Computed values

According to DFT-r2SCAN, cubic Rb2NaRhF6 in Fm-3m has a conduction-band effective mass of 2.06 m_e.
According to LDA (VWN), 2H-SnS2 in P-3m1 (biaxial ε_∥ = -2%, (0001) plane) has a conduction-band effective mass of 0.36 m_e.
At the r²SCAN+D3(BJ) level, zinc-blende ZnS shows a conduction-band effective mass of 0.20 m_e. When it is measured, the electron mass is 0.34 m_e (zincblende, average mass at zone centre).
According to PBE+D3, c-BP (at 10 GPa) has a conduction-band effective mass of 0.31 m_e. Experimentally, BP (zincblende, F-43m) at ambient pressure has an electron mass of 0.67 m_e (300 K).
At the WC level, CaBe2P2 in P-3m1 (on the lattice of CaBe2As2) shows a conduction-band effective mass of 0.42 m_e.
According to DFT (LDA), cubic BaF2 has a conduction-band effective mass of 0.48 m_e.
At the DFT-PBEsol level, cubic KCaF3 in Pm-3m shows a conduction-band effective mass of 0.56 m_e.
According to DFT-PBEsol, YGaN2 in P3m1 (-3% biaxial strain in the (0001) plane) has a conduction-band effective mass of 0.17 m_e.
At the AM05 level, trigonal CdSb2O6 in P-31m (same cell size and shape as PbSb2O6) shows a conduction-band effective mass of 0.18 m_e.
According to DFT-PBEsol, trigonal ScInAlN3 in P3m1 has a conduction-band effective mass of 0.52 m_e.
At the DFT-PBE level, trigonal ScAlN2 in P3m1 (biaxial ε_∥ = -1.5%, (0001) plane) (remark: doubtful) shows a conduction-band effective mass of 0.84 m_e.
At the DFT-PBEsol level, tetragonal In2AlPSb2 in I-4m2 (remark: doubtful: the gap is so narrow that the bands may be inverted) shows a conduction-band effective mass of 0.02 m_e.
At the mBJ level, LiI in Fm-3m (+1.5% biaxial strain in the (001) plane, other dimensions held) (remark: doubtful) shows a conduction-band effective mass of 0.56 m_e.
According to non-SCC DFTB (tight binding), zinc-blende BN (biaxial ε_∥ = -2%, (111) plane) has a conduction-band effective mass of 0.47 m_e.
According to rev-vdW-DF2, zinc-blende InP (+1.5% strain applied along the [001] axis) (remark: doubtful: the gap is so narrow that the bands may be inverted) has a conduction-band effective mass of 0.02 m_e. Experimentally, unstrained InP (F-43m) has an electron mass of 0.08 m_e (300 K).
At the DFT-PBEsol level, GeSiC2 in R3m (remark: doubtful: the gap is so narrow that the bands may be inverted) shows a conduction-band effective mass of 0.29 m_e.
At the DFT-PBEsol level, cubic KBr in Fm-3m (same cell size and shape as RbBr) shows a conduction-band effective mass of 0.40 m_e. As measured, unstrained KBr (Fm-3m) has an electron mass of 0.7 m_e (polaron mass, low temperature, cyclotron resonance).
At the PBEsol+D3(BJ) level, β-Li3Sb (under biaxial strain of +1.6% in the (001) plane, other dimensions fixed) shows a conduction-band effective mass of 0.36 m_e.
At the PBE+D3(BJ) level, Mg2ZnO3 in I4/mmm (+1.5% biaxial strain in the (001) plane) shows a conduction-band effective mass of 0.29 m_e.
According to optB86b-vdW, BeCdSSe in P3m1 (-1.5% biaxial strain in the (0001) plane) has a conduction-band effective mass of 0.14 m_e.
At the mBJ level, α-Zr2N2S (under biaxial strain of +2% in the (0001) plane, other dimensions fixed) shows a conduction-band effective mass of 0.48 m_e.
According to DFT-PBEsol, trigonal CaMg2Sb2 in P-3m1 (biaxial ε_∥ = -1.5%, (0001) plane) has a conduction-band effective mass of 0.30 m_e.
At the GLLB-SC level, tetragonal TiSi2C3 in I-4m2 (biaxial ε_∥ = +1%, (001) plane) (remark: doubtful) shows a conduction-band effective mass of 2.00 m_e.
At the DFT-PBEsol level, orthorhombic Li2PdO2 in Immm (-1.5% strain applied along the [010] axis) shows a conduction-band effective mass of 0.82 m_e.
At the DFT (LDA) level, tetragonal CdZnSe2 in P-4m2 shows a conduction-band effective mass of 0.07 m_e.
According to DFT-PBEsol, orthorhombic SiGe in Pmma (remark: doubtful: the gap is so narrow that the bands may be inverted) has a conduction-band effective mass of 0.30 m_e.
According to DFT-r2SCAN, hexagonal La2O2S (biaxial ε_∥ = +0.8%, (0001) plane) has a conduction-band effective mass of 0.98 m_e.
According to DFT-PBEsol, trigonal BeZnSeTe in P3m1 has a conduction-band effective mass of 0.15 m_e.
According to DFT-PBE, ilmenite-type MgSiO3 (at 12 GPa) has a conduction-band effective mass of 0.41 m_e.
According to mBJ, trigonal SiC in P3m1 (at 7.5 GPa) has a conduction-band effective mass of 0.39 m_e. Experimentally, SiC (alpha, wurtzite, P63mc) at ambient pressure has an electron mass of 0.6 m_e (300 K).
According to DFT-PBEsol, LiNCO in R3m has a conduction-band effective mass of 0.68 m_e.
At the SCAN level, cubic perovskite CsCaBr3 in Pm-3m shows a conduction-band effective mass of 0.34 m_e.